First-principles data

Formula & Space group & Case & Method & Remark & Result \\
\hline
Sc8AsP3Sb4 & I4/mmm & - & HSE06 & - & cell volume per atom 22.3 Å³/atom \\
Sr3ScTa2O9 & P-3m1 & - & BEEF-vdW & - & density of states within about 0.4 eV of the Fermi energy 0.192 states/eV per atom \\
Pt₄AuSn & P2₁/m & (001)-oriented surface, 6.9-Å-thick slab & SevenNet-l3i5 (machine-learned potential) & - & surface energy per unit area 0.81 J m-2 \\
LiLuSTe & P3m1 & (112̄0)-oriented surface, 12.2-Å-thick slab & HISS+SOC & doubtful: it includes the strain energy of another functional's geometry & surface energy per unit area 0.59 J m-2 \\
In2Ga2Al3P7 & R3m & neutral Ga vacancy (site 2 of 2), 42-atom cell & optB88-vdW & doubtful: the moment doesn't fit the electron count, so bands are partly filled on this k-mesh & total spin magnetic moment of the cell 2.082 Bohr magnetons; maximum site-projected spin moment 0.239 Bohr magnetons \\
BaLaAu₂Zn₂ & P3̄m1 & point defect In_Zn, 1 out of 8 & AM05 & - & density of states within about 0.4 eV of the Fermi energy 0.712 states/eV per atom \\
InGa₄P₄As & Imm2 & point defect Ge_Ga (site 3 of 4), 1 out of 12 & HSE06 & - & calculated max. energy gap near EF 1.360 eV; calculated HOMO-LUMO gap 0.000 eV \\
Pd3NiSe6 & R3 & Br substituting for Se (site 1 of 2), 1 in 24 & HSE12s & doubtful & density of states within about 0.4 eV of the Fermi energy 0.357 states/eV per atom \\